Computed values

- HfTiNbPb (P4mm): N12 (remark: without LO-TO splitting) maximum zone-center phonon frequency (no LO-TO splitting) 254 cm-1